Computed values

When Pb3Sn2S3Se2 [I4mm] is calculated with sX-LDA, the calculated band gap is 0.33 eV.